With rev-vdW-DF2//r2SCAN+rVV10, we obtain for the reaction HfCl4 → HfCl3* + Cl* at a full inhibitor layer of FC6H4NH2 (bound by FC6H4NH2 → C6H5NF* + ½ H2; 2.7 per nm²), less one molecule per cell, on clean W(110) surface (1.48 nm² cell) (remark: not checked against measurements; from a constrained structure, not a true saddle) an E_TS relative to the separated reactants of -2.86 eV and a shift of the transition-state energy by the inhibitor, inhibited less uninhibited surface, each at its best site of -0.24 eV.
Calculations on the reaction [C6H6N]* + NiCp2 → C5H5* + [C6H6N]Ni(C5H5) (NiCp2 = bis(cyclopentadienyl)nickel) at a full inhibitor layer of aniline (bound by aniline → C6H6N* + ½ H2; 5.4 per nm²) on bare Cu(111) (1.48 nm² cell) with optB88-vdW//r2SCAN+rVV10 (remark: not checked against measurements; a surface atom is drawn up, over an unknown barrier; from a constrained structure, not a true saddle) yield an E_TS relative to the separated reactants of 2.12 eV and an energy barrier with respect to the adsorbed state of 2.66 eV.
With HSE06-D3(BJ)//r2SCAN+rVV10, we obtain for the reaction O-[C2H6ClSi]* + HfCl4 → O-HfCl3* + [C2H6ClSi]Cl at a full inhibitor layer of dichlorodimethylsilane (bound by SiMe2Cl2 + H* → SiC2H6Cl* + HCl; 3.3 per nm²) on amorphous HfO2 with 6.7 OH per 100 Å² of surface (1.19 nm² cell) (remark: not checked against measurements; from a constrained structure, not a true saddle; one patch of a glass that a learned potential made) an E_TS relative to the separated reactants of 1.58 eV and an energy barrier with respect to the adsorbed state of 2.45 eV.